{"formula": "Hf4P2Se3OCl2", "case": "nanosheet", "xc": "HSE06@PBE", "remark": "doubtful", "ionization potential [eV]": 5.46}
{"formula": "SnMo2ReS8", "sg": "No. 187", "xc": "PBE+D3(BJ)", "density of states within about 0.4 eV of the Fermi energy [states/eV per atom]": 0.266, "spin polarization near the Fermi level [%]": 11.44, "highest spin magnetic moment among all atomic sites [μ_B]": 0.377}
{"formula": "La3FeAl2O9", "sg": "No. 123", "case": "ε_biax = +1.6% in the (001) plane", "xc": "DFT (PBEsol)", "a [Å]": 3.833, "c-axis length [Å]": 11.26, "mass density [g/cc]": 6.730, "mean NN distance [Å]": 2.049, "shortest Al–neighbor distance in the first coordination shell [Å]": 1.856, "longest Al–X distance (X = first-shell neighbor) [Å]": 1.917}
{"formula": "Sr2HfLaO6", "sg": "No. 225", "xc": "r2SCAN+rVV10", "density of states within about 0.2 eV of the Fermi energy [states/eV per atom]": 0.711}